DFT results

When the W(CO)$_{4}$(NH$_{3}$)⁻ + CO⁺ ion-pair channel of gas-phase W(CO)$_{5}$(NH$_{3}$) under electron impact is calculated with B2GP-PLYP-D3(BJ)//ωB97X-D3(BJ) (remark: not checked against measurements), the thermodynamic threshold energy at 0 K is 14.67 eV.

We ran PBE0-D3(BJ)//ωB97X-D3(BJ) on the gas-phase electron-impact dissociative ionization e + WF$_{3}$Cl$_{3}$ → WF$_{2}$Cl$_{3}$⁺ + F + 2e (remark: not checked against measurements) and found that its thermodynamic threshold energy at 0 K is 12.64 eV.

When the gas-phase dissociative ionization e⁻ + AlMe2(SiCl3) → AlMe(SiCl3) + CH3⁺ + 2 e⁻ is calculated with CCSD(T)//ωB97X-D3(BJ) (remark: not checked against measurements), the thermodynamic threshold energy at 0 K is 13.29 eV.

When the capture of a free electron by vapor-phase HfCl$_{2}$(NH$_{2}$)$_{2}$ with dissociation to HfCl$_{2}$(NH$_{2}$)⁻ + NH$_{2}$ is calculated with ωB97M-V//ωB97X-D3(BJ) (remark: not checked against measurements), the thermodynamic threshold energy at 0 K is 3.69 eV.

We ran r²SCAN-D4//ωB97X-D3(BJ) on the gas-phase electron-impact dissociative ionization e + BeF$_{2}$ → BeF⁺ + F + 2e (remark: not checked against measurements) and found that its thermodynamic threshold energy at 0 K is 16.13 eV.

We ran CCSD(T)//ωB97X-D3(BJ) on the gas-phase dissociative ionization e⁻ + acac → CH3CCHC(O)CH3⁺ + O + 2 e⁻ (parent molecule: the neutral radical of the acetylacetonato ligand) (remark: not checked against measurements) and found that its thermodynamic threshold energy at 0 K is 12.91 eV.

We ran B2GP-PLYP-D3(BJ)//ωB97X-D3(BJ) on the gas-phase dissociative ionization e⁻ + Pt(MeCp)Me2 → Pt(MeCp)Me + CH3⁺ + 2 e⁻ (remark: not checked against measurements; a ground state's spin is unsure) and found that its thermodynamic threshold energy at 0 K is 12.22 eV.

When dissociative electron attachment to gas-phase SiH$_{2}$ClI yielding H⁻ and SiHClI is calculated with r²SCAN-D4//ωB97X-D3(BJ) (remark: not checked against measurements), the thermodynamic threshold energy at 0 K is 2.89 eV.

When the gas-phase dissociative electron attachment e⁻ + PbOCl → PbO + Cl⁻ is calculated with CCSD(T)//ωB97X-D3(BJ) (remark: not checked against measurements), the thermodynamic threshold energy at 0 K is -1.88 eV.

We ran B2GP-PLYP-D3(BJ)//ωB97X-D3(BJ) on the gas-phase ion-pair formation e⁻ + CuCl(C2Me2) → CuCl⁻ + MeC≡CMe⁺ + e⁻ (C2Me2: 2-butyne) (remark: not checked against measurements) and found that its thermodynamic threshold energy at 0 K is 9.91 eV.

When dissociative electron attachment to gas-phase MoCl$_{2}$Br$_{3}$ yielding Cl⁻ and MoClBr$_{3}$ is calculated with ωB97M-V//ωB97X-D3(BJ) (remark: not checked against measurements), the thermodynamic threshold energy at 0 K is -1.92 eV.

We ran B2GP-PLYP-D3(BJ)//ωB97X-D3(BJ) on the gas-phase dissociative ionization e⁻ + SiMe2(SiMe3) → SiMe(SiMe3) + CH3⁺ + 2 e⁻ (remark: not checked against measurements) and found that its thermodynamic threshold energy at 0 K is 12.71 eV.